Task: estimate the r²SCAN result for ordered In<sub>0.75</sub>Al<sub>0.25</sub>Sb<sub>0.5</sub>As<sub>0.5</sub> [R3m] ((0001) plane strained biaxially by +2.4%, remaining dimensions unchanged).
Answer: mean density of states in a window of roughly ±0.2 eV centred on E<sub>F</sub> 0.030 states/eV per atom, ΔE vs. the undeformed cell 12.63 meV atom⁻¹ and mean biaxial stress (tension positive) 2.636 GPa

Q: What does PBEsol give for ordered Mg<sub>0.5</sub>Zn<sub>0.5</sub>Te [P-4m2] (uniaxial strain ∥ [001]: +2.4%) (remark: without LO-TO splitting)?
A: The top zone-centre optical mode is 274 cm⁻¹.